Formula  Space group  System  Functional  Result
AlAsGa5N5  Cm  -  LDA  density of states within about 0.4 eV of the Fermi level 0.051 states/eV per atom
NbO8RuW2  Cmmm  -  PBE  formation energy -1.94 eV/atom
C2TeZn5  P-62m  -2% biaxial strain parallel to (0001)  PBE  energy relative to the unstrained cell 6.667 meV/atom; mean in-plane stress, positive in tension -3.210 GPa
BGa4InN6  Cm  -  GFN1-xTB (tight binding)  volume 12.2 Å³/atom
Ba2GaO6V  Pmm2  -  PBE  volume 13.1 Å³/atom
In5Ga2SbAs6  R3m  -  PET-OMAD-S (machine-learned potential)  elastic constant C44 22.59 GPa
Co3NiZr2  R-3m  -  EAM (force field)  elastic constant C44 58.80 GPa; Poisson's ratio (Hill average) 0.322; longitudinal speed of sound in a polycrystal 5.407 km/s; transverse speed of sound in a polycrystal 2.768 km/s; elastic Debye temperature 385.1 K
C3Si7  Imm2  -  r2SCAN  calculated band gap 0.00 eV